First-principles data

Calculations on a (110)-oriented monoclinic InAuMgCa surface [C2/m, #12] (film thickness 8.2 Å) with rMS-RPBEl yield a density of states within about 0.2 eV of the Fermi level of 0.662 states/eV per atom.